{"compound": "amorphous In-Ga-Zn oxide (In:Ga:Zn = 2:1:2)", "system": "In atom (neighbours O at 2.10, 2.18, 2.26 and 2.28 Å; H at 1.73 Å; nearest metal Zn at 3.05 Å; 1.73 Å from the defect) at an O vacancy holding two H (charge 0; as two H on metals; the missing O was bonded to 1 In, 1 Ga and 2 Zn; nearest metals Zn at 2.0 Å, Zn at 2.0 Å, Ga at 2.5 Å, In at 2.8 Å and Zn at 3.1 Å)", "method": "LAK ΔSCF on r2SCAN geometries", "remark": "not checked against measurements; a learned potential made the glass; includes a lasting rearrangement of the glass", "E_B(In 3d) − ⟨E_B(In 3d, defect-free film)⟩ [eV]": -0.06}
{"compound": "amorphous InGaZnO4 (cooled at 270 K/ps)", "system": "In atom (with a share of the trapped electrons; neighbours O at 2.05, 2.21, 2.23, 2.26 and 2.39 Å; nearest metal In at 2.83 Å; 3.67 Å from the defect) at interstitial H (charge -1; as a hydroxyl; nearest metals Ga at 2.5 Å, In at 2.7 Å, Zn at 3.0 Å, In at 3.4 Å and In at 3.5 Å)", "method": "r2SCAN ΔSCF", "remark": "not checked against measurements; a learned potential made the glass; it may ionize in a larger cell; metals trap two of the electrons, and in HSE06 such forms are almost never as stable as charge +1; without the cell's charged background, about 0.2 eV higher per unit of positive charge", "E_B(In 3d) − ⟨E_B(In 3d, defect-free film)⟩ [eV]": -0.59}
{"compound": "amorphous In-Ga-Zn oxide (In:Ga:Zn = 1:2:1)", "system": "metal with a share of the trapped electrons at an O vacancy (charge 0)", "method": "HSE06 ΔSCF on r2SCAN geometries", "remark": "not checked against measurements; a learned potential made the glass; some sites include a lasting rearrangement of the glass", "ΔBE(In 3d) relative to the In mean in the defect-free film (max of 11 In sites) [eV]": 0.12, "1σ of the In 3d CLS (N = 11 sites with In as that atom) [eV]": 0.34, "In 3d XPS binding-energy shift from the element's average in the defect-free film (mean over the 7 sites 4-fold coordinated by O) [eV]": -0.42, "In 3d XPS binding-energy shift from the element's average in the defect-free film (mean over the 3 sites 5-fold coordinated by O) [eV]": -0.54}
{"compound": "amorphous In-Ga-O with In:Ga = 3:1", "system": "In atom (with a share of the trapped electrons; neighbours O at 2.20, 2.24 and 2.30 Å; nearest metal In at 2.89 Å; 1.87 Å from the defect) at an O vacancy (charge 0; the missing O was bonded to 4 In; nearest metals In at 1.9 Å, In at 2.1 Å, In at 2.3 Å, In at 3.0 Å and Ga at 3.2 Å)", "method": "HSE06 ΔSCF on r2SCAN geometries", "remark": "not checked against measurements; a learned potential made the glass; it may ionize in a larger cell", "E_B(In 3d) − ⟨E_B(In 3d, defect-free film)⟩ [eV]": -0.61}
{"compound": "a-InGaZnO (In:Ga:Zn = 1:1:4)", "system": "In atom (neighbours O at 2.13, 2.15, 2.18, 2.22, 2.32 and 2.36 Å; nearest metal Ga at 2.89 Å), pristine, quenched model 4", "method": "HSE06 ΔSCF on r2SCAN geometries", "remark": "not checked against measurements; a learned potential made the glass", "E_B(In 3d) − ⟨E_B(In 3d, defect-free film)⟩ [eV]": -0.02}
{"compound": "amorphous In-Ga-Zn oxide (In:Ga:Zn = 4:2:3)", "system": "In atom (with a share of the trapped electrons; neighbours O at 2.11, 2.19, 2.21 and 2.26 Å; nearest metal In at 2.83 Å; 3.32 Å from the defect) at interstitial H (charge -1; as a hydroxyl; nearest metals Ga at 2.4 Å, Zn at 2.6 Å, Zn at 2.8 Å, In at 2.9 Å and Ga at 3.0 Å)", "method": "r2SCAN ΔSCF", "remark": "not checked against measurements; a learned potential made the glass; metals trap two of the electrons, and in HSE06 such forms are almost never as stable as charge +1; without the cell's charged background, about 0.2 eV higher per unit of positive charge", "E_B(In 3d) − ⟨E_B(In 3d, defect-free film)⟩ [eV]": -0.36}
{"compound": "a-InGaZnO (In:Ga:Zn = 5:1:6)", "system": "In atom (with a share of the trapped electrons; neighbours O at 2.10, 2.10 and 2.13 Å; nearest metal In at 2.86 Å; 1.85 Å from the defect) at an O vacancy (charge 0; the missing O was bonded to 2 In and 2 Zn; nearest metals Zn at 1.7 Å, In at 1.8 Å, In at 2.0 Å, Zn at 2.4 Å and Zn at 3.1 Å)", "method": "HSE06 ΔSCF on r2SCAN geometries", "remark": "not checked against measurements; a learned potential made the glass", "E_B(In 3d) − ⟨E_B(In 3d, defect-free film)⟩ [eV]": -0.03}
{"compound": "a-InGaZnO (In:Ga:Zn = 1:1:2)", "system": "In atom (neighbours O at 2.17, 2.24, 2.27, 2.31 and 2.37 Å; H at 1.76 Å; nearest metal In at 3.33 Å; 1.76 Å from the defect) at an O vacancy holding two H (charge 0; as two H on metals; the missing O was bonded to 2 In and 2 Zn; nearest metals Zn at 1.8 Å, In at 2.2 Å, In at 2.4 Å, Zn at 3.0 Å and Ga at 3.4 Å)", "method": "HSE06 ΔSCF on r2SCAN geometries", "remark": "not checked against measurements; a learned potential made the glass", "E_B(In 3d) − ⟨E_B(In 3d, defect-free film)⟩ [eV]": 0.12}
{"compound": "amorphous form of In2O3", "system": "In atom (neighbours O at 2.02, 2.08, 2.12, 2.20 and 2.24 Å; nearest metal In at 3.22 Å; 2.21 Å from the defect) at an O vacancy (charge +2; the missing O was bonded to 3 In; nearest metals In at 2.2 Å, In at 2.4 Å, In at 2.6 Å, In at 3.2 Å and In at 3.6 Å)", "method": "HSE06 ΔSCF on r2SCAN geometries", "remark": "not checked against measurements; a learned potential made the glass; without the cell's charged background, about 0.2 eV higher per unit of positive charge", "E_B(In 3d) − ⟨E_B(In 3d, defect-free film)⟩ [eV]": 0.20}
{"compound": "a-InGaZnO (In:Ga:Zn = 10:1:1)", "system": "In atom (neighbours O at 2.12, 2.13, 2.15, 2.18, 2.29 and 2.31 Å; nearest metal In at 3.11 Å; 2.67 Å from the defect) at interstitial H (charge +1; as a hydroxyl; nearest metals In at 2.6 Å, In at 2.7 Å, In at 2.8 Å, Ga at 3.0 Å and In at 3.2 Å)", "method": "LAK ΔSCF on r2SCAN geometries", "remark": "not checked against measurements; a learned potential made the glass; without the cell's charged background, about 0.2 eV higher per unit of positive charge", "E_B(In 3d) − ⟨E_B(In 3d, defect-free film)⟩ [eV]": -0.03}
{"compound": "amorphous In-Zn-O with In:Zn = 1:3", "system": "In atom (with a share of the trapped electrons; neighbours O at 2.18, 2.21, 2.24 and 2.30 Å; nearest metal Zn at 2.70 Å; 3.6 Å from the defect) at interstitial H (charge -1; as a hydroxyl; nearest metals Zn at 2.3 Å, Zn at 2.4 Å, Zn at 2.5 Å, Zn at 2.7 Å and Zn at 2.9 Å)", "method": "LAK ΔSCF on r2SCAN geometries", "remark": "not checked against measurements; a learned potential made the glass; it may ionize in a larger cell; metals trap two of the electrons, and in HSE06 such forms are almost never as stable as charge +1; includes a lasting rearrangement of the glass; without the cell's charged background, about 0.2 eV higher per unit of positive charge", "E_B(In 3d) − ⟨E_B(In 3d, defect-free film)⟩ [eV]": -0.62}
{"compound": "a-InGaZnO (In:Ga:Zn = 3:1:1)", "system": "In atom (neighbours O at 2.07, 2.14, 2.15, 2.29 and 2.38 Å; H at 1.89 Å; nearest metal Zn at 2.93 Å; 1.89 Å from the defect) at interstitial H (charge -1; as H on metal; nearest metals In at 1.9 Å, In at 2.0 Å, In at 2.7 Å, Zn at 2.9 Å and In at 3.2 Å)", "method": "r2SCAN ΔSCF", "remark": "not checked against measurements; a learned potential made the glass; usually not the lowest form at this charge; includes a lasting rearrangement of the glass; without the cell's charged background, about 0.2 eV higher per unit of positive charge", "E_B(In 3d) − ⟨E_B(In 3d, defect-free film)⟩ [eV]": -0.12}
{"compound": "amorphous In-Ga-O with In:Ga = 1:1", "system": "In atom (with a share of the trapped electrons; neighbours O at 2.11, 2.15 and 2.20 Å; nearest metal Ga at 2.62 Å; 1.71 Å from the defect) at an O vacancy (charge 0; the missing O was bonded to 2 In and 1 Ga; nearest metals Ga at 1.5 Å, In at 1.7 Å, In at 2.7 Å, Ga at 3.1 Å and Ga at 3.2 Å)", "method": "HSE06 ΔSCF on r2SCAN geometries", "remark": "not checked against measurements; a learned potential made the glass", "E_B(In 3d) − ⟨E_B(In 3d, defect-free film)⟩ [eV]": -0.05}
{"compound": "amorphous In-Ga oxide (In:Ga = 2:1)", "system": "In atom (neighbours O at 2.12, 2.16, 2.16, 2.19, 2.29 and 2.39 Å; nearest metal Ga at 3.13 Å; 2.61 Å from the defect) at interstitial H (charge +1; as a hydroxyl; nearest metals In at 2.4 Å, In at 2.6 Å, In at 2.7 Å, In at 2.7 Å and Ga at 2.9 Å)", "method": "HSE06 ΔSCF on r2SCAN geometries", "remark": "not checked against measurements; a learned potential made the glass; without the cell's charged background, about 0.2 eV higher per unit of positive charge", "E_B(In 3d) − ⟨E_B(In 3d, defect-free film)⟩ [eV]": 0.31}
{"compound": "amorphous In-Ga-Zn oxide (In:Ga:Zn = 2:1:1)", "system": "In atom (with a share of the trapped electrons; neighbours O at 2.08, 2.19, 2.29, 2.49 and 2.51 Å; nearest metal Ga at 2.62 Å; 2.97 Å from the defect) at interstitial H (charge -1; as a hydroxyl; nearest metals In at 2.8 Å, In at 2.8 Å, In at 2.9 Å, In at 3.0 Å and In at 3.1 Å)", "method": "HSE06 ΔSCF on r2SCAN geometries", "remark": "not checked against measurements; a learned potential made the glass; it may ionize in a larger cell; metals trap two of the electrons, and in HSE06 such forms are almost never as stable as charge +1; includes a lasting rearrangement of the glass; without the cell's charged background, about 0.2 eV higher per unit of positive charge", "E_B(In 3d) − ⟨E_B(In 3d, defect-free film)⟩ [eV]": -0.55}
{"compound": "a-InGaZnO (In:Ga:Zn = 3:1:2)", "system": "In atom (with a share of the trapped electrons; neighbours O at 2.13, 2.13, 2.22, 2.52 and 2.63 Å; nearest metal In at 3.15 Å; 1.77 Å from the defect) at an O vacancy (charge 0; the missing O was bonded to 3 In; nearest metals In at 1.8 Å, In at 1.8 Å, In at 2.1 Å, Ga at 3.6 Å and Zn at 3.7 Å)", "method": "r2SCAN ΔSCF", "remark": "not checked against measurements; a learned potential made the glass", "E_B(In 3d) − ⟨E_B(In 3d, defect-free film)⟩ [eV]": -0.39}